Computed values

- AlY₃N in Cmcm, #63, neutral missing Y atom (v_Y) (15-fold site), simulation box of 30 atoms: DFT-LDA N(E) within ~0.4 eV of E_F 0.742 states/eV per atom
- Ti3WSi8 in C222, Ge substituting for Si (next to 9 Si, 4 Ti and 1 W), 1 in 16: r2SCAN meta-GGA N(E) within ~0.4 eV of E_F 0.324 states/eV per atom